Calculated properties

compound & space group & case & method & remark & result & experiment \\
\hline
B3 calcium oxide & - & - & OFR2 & - & calculated smallest direct gap 3.893 eV & CaO (phase not stated): smallest direct gap = 6.93 eV (85 K, from exciton states) \\
monoclinic AgK$_2$Rb$_2$F$_5$ & C2/m & - & DFT (PBEsol) & - & mean electron effective mass 0.63 electron masses & - \\
trigonal Zn$_5$S$_4$Te & P3m1 & ε_[1-100] = -1%, uniaxial & DFT (PBEsol) & without LO-TO splitting & highest zone-center phonon frequency 337 cm⁻¹ & - \\
KAgZn3S3O & Cm & - & SevenNet-0 (machine-learned potential) & - & formation energy -0.8 eV per atom & - \\
tetragonal Ta$_3$TiMo$_2$ & P4/mmm & - & optB88-vdW & - & formation energy -0.1 eV per atom & - \\
CaRhP & P63/mmc & on the lattice of CaAuP & WC & - & density of states within about 0.2 eV of the Fermi level 0.772 states/eV per atom; largest spin moment on one atom 0.000 μB & - \\
orthorhombic BeCd$_2$Zn$_2$Te$_5$ & Imm2 & - & DFT (PBEsol) & without LO-TO splitting & highest zone-center phonon frequency 437 cm⁻¹ & - \\
tetragonal Ga$_4$SnAs$_2$Se & I-42m & - & DFT (PBEsol) & - & shear modulus (Hill average) 31.95 GPa; Young's modulus (Hill average) 80.73 GPa; elastic constant C11 86.10 GPa; elastic constant C12 43.67 GPa; elastic constant C13 41.43 GPa; elastic constant C33 86.35 GPa & - \\